Simulation summary

Q: What does HSE06 on r2SCAN+rVV10 geometries give for an isolated TiO₂(112) slab of 6 cation layers cleaved from bulk anatase (I41/amd) (exchange of one O for 2 F on both faces, 1 per face per 29 Å² cell) (remark: not checked against measurements; these methods wrongly put other TiO2 phases below rutile)?
A: The energy relative to the bulk rutile (P42/mnm) phase and free HF and H2O at 0 K is -71.6 meV per cation and the energy of the bulk counterpart above bulk rutile (P42/mnm) is -91.7 meV per cation.